Calculated properties

At the r2SCAN on r2SCAN+rVV10 geometries level, intact adsorbed HNMe2 on amorphous InGaZnO4 with 6.9 OH per nm² (coverage 0.86 per nm²) (remark: one small patch, and a learned potential made the glass; the surface is metastable, as it has a lower form) shows a vacuum level (VL) shift due to the adsorbate, referenced to the adsorbate-free surface of -0.57 eV. At the RPBE on rescaled r2SCAN geometries level, a freestanding nanowire (growth direction [100], diameter 1.16 nm) of Al1 Rh1 (space group Pm-3m) (24-atom Al12Rh12 repeat unit, axial transport at 300 K) (remark: not checked against measurements) shows a ballistic-limit conductance (chemical potential shift Δμ = -0.2 eV) of 10.2 G₀, a ballistic-limit conductance (chemical potential shift Δμ = -0.1 eV) of 11.2 G₀, a ballistic-limit conductance (chemical potential shift Δμ = +0.1 eV) of 8.78 G₀ and a ballistic-limit conductance (chemical potential shift Δμ = +0.2 eV) of 8.95 G₀.